We ran PBEsol+DMFT on tetragonal Ta₃Ni₂ intermetallic [I4/mmm] and found that its largest lasting moment of a d shell in the paramagnet is 0.042 μB, its largest instantaneous moment of a d shell is 1.041 μB and its mass enhancement of the quasiparticles is 1.085.
When monoclinic CoNi₃Al₂ intermetallic [Cm] is calculated with PBEsol+DMFT, the largest lasting moment of a d shell in the paramagnet is 0.468 μB, the largest instantaneous moment of a d shell is 1.470 μB and the mass enhancement of the quasiparticles is 1.629.
When orthorhombic Sc₃Ru₂Co intermetallic [Cmmm] is calculated with PBEsol+DMFT, the largest lasting moment of a d shell in the paramagnet is 0.175 μB, the largest instantaneous moment of a d shell is 1.411 μB and the mass enhancement of the quasiparticles is 1.163.
We ran PBEsol+DMFT on 1T-NbS2 [P-3m1] and found that its largest lasting moment of a d shell in the paramagnet is 0.157 μB, its largest instantaneous moment of a d shell is 1.675 μB and its mass enhancement of the quasiparticles is 1.113.
When trigonal nickel iridium silicide (NiIr₂Si₂) [P3̄m1] is calculated with PBEsol+DMFT, the largest lasting moment of a d shell in the paramagnet is 0.094 μB, the largest instantaneous moment of a d shell is 0.984 μB and the mass enhancement of the quasiparticles is 1.111.
We ran PBEsol+DMFT on gamma-CuTi-type TiAg and found that its largest lasting moment of a d shell in the paramagnet is 0.094 μB, its largest instantaneous moment of a d shell is 1.674 μB and its mass enhancement of the quasiparticles is 1.134.
When HfTiFe4Al2 [P4/nmm] (2 + 2 superlattice) is calculated with PBEsol+DMFT, the largest lasting moment of a d shell in the paramagnet is 0.474 μB, the largest instantaneous moment of a d shell is 1.742 μB and the mass enhancement of the quasiparticles is 1.536.
When Ti2Co3Ir3 [R-3m] (2 + 2 superlattice) is calculated with PBEsol+DMFT, the largest lasting moment of a d shell in the paramagnet is 0.566 μB, the largest instantaneous moment of a d shell is 1.588 μB and the mass enhancement of the quasiparticles is 1.688.
We ran PBEsol+DMFT on tetragonal FePdNi₂ intermetallic [P4/mmm] and found that its largest lasting moment of a d shell in the paramagnet is 2.716 μB and its largest instantaneous moment of a d shell is 2.879 μB.
When trigonal NbSeS [P3m1] (1 + 1 superlattice) is calculated with PBEsol+DMFT, the largest lasting moment of a d shell in the paramagnet is 0.172 μB, the largest instantaneous moment of a d shell is 1.692 μB and the mass enhancement of the quasiparticles is 1.123.
When tetragonal barium tantalum niobium oxide (Ba₂TaNbO₆) [P4/mmm] (1 + 1 superlattice) is calculated with PBEsol+DMFT, the largest lasting moment of a d shell in the paramagnet is 0.360 μB, the largest instantaneous moment of a d shell is 1.572 μB and the mass enhancement of the quasiparticles is 1.286.
When Heusler TiCo₂Sn [Fm3̄m] is calculated with PBEsol+DMFT, the largest lasting moment of a d shell in the paramagnet is 0.525 μB, the largest instantaneous moment of a d shell is 1.592 μB and the mass enhancement of the quasiparticles is 1.983.
When monoclinic sodium titanium chromium selenide (Na₂TiCrSe₄) [P2/m] is calculated with PBEsol+DMFT, the largest lasting moment of a d shell in the paramagnet is 3.518 μB and the largest instantaneous moment of a d shell is 3.696 μB.
We ran PBEsol+DMFT on Co2NiAl [Fm-3m] and found that its largest lasting moment of a d shell in the paramagnet is 0.564 μB, its largest instantaneous moment of a d shell is 1.465 μB and its mass enhancement of the quasiparticles is 1.992.
We ran PBEsol+DMFT on tetragonal Mn₂FeGa intermetallic [P4/mmm] and found that its largest lasting moment of a d shell in the paramagnet is 2.082 μB and its largest instantaneous moment of a d shell is 2.735 μB.
When tetragonal Zr₂Co intermetallic [I4/mmm] is calculated with PBEsol+DMFT, the largest lasting moment of a d shell in the paramagnet is 0.668 μB, the largest instantaneous moment of a d shell is 1.536 μB and the mass enhancement of the quasiparticles is 1.722.
We ran PBEsol+DMFT on TaCo4Cu [F-43m] and found that its largest lasting moment of a d shell in the paramagnet is 0.412 μB, its largest instantaneous moment of a d shell is 1.492 μB and its mass enhancement of the quasiparticles is 1.676.
When Co2PtPdSi2 [P-4m2] is calculated with PBEsol+DMFT, the largest lasting moment of a d shell in the paramagnet is 0.193 μB, the largest instantaneous moment of a d shell is 1.389 μB and the mass enhancement of the quasiparticles is 1.415.
We ran PBEsol+DMFT on TaTi [P-3m1] (2 + 2 superlattice) and found that its largest lasting moment of a d shell in the paramagnet is 0.190 μB, its largest instantaneous moment of a d shell is 1.660 μB and its mass enhancement of the quasiparticles is 1.120.
When orthorhombic Ba₂CrWNi₂As₄ [C222] (2 + 2 superlattice) is calculated with PBEsol+DMFT, the largest lasting moment of a d shell in the paramagnet is 2.759 μB and the largest instantaneous moment of a d shell is 3.216 μB.
When orthorhombic WPtRhCo intermetallic [Pma2] (2 + 2 superlattice) is calculated with PBEsol+DMFT, the largest lasting moment of a d shell in the paramagnet is 0.440 μB, the largest instantaneous moment of a d shell is 1.527 μB and the mass enhancement of the quasiparticles is 1.436.
We ran PBEsol+DMFT on Ti2ZnO [Cmcm] and found that its largest lasting moment of a d shell in the paramagnet is 0.275 μB, its largest instantaneous moment of a d shell is 1.689 μB and its mass enhancement of the quasiparticles is 1.306.
When rhombohedral palladium platinum zinc oxide (PdPtZn₂O₄) [R3̄m] (1 + 1 superlattice) is calculated with PBEsol+DMFT, the largest lasting moment of a d shell in the paramagnet is 0.065 μB, the largest instantaneous moment of a d shell is 0.827 μB and the mass enhancement of the quasiparticles is 1.034.
When orthorhombic molybdenum silicide (MoSi) [Pnma] is calculated with PBEsol+DMFT, the largest lasting moment of a d shell in the paramagnet is 0.022 μB, the largest instantaneous moment of a d shell is 1.757 μB and the mass enhancement of the quasiparticles is 1.120.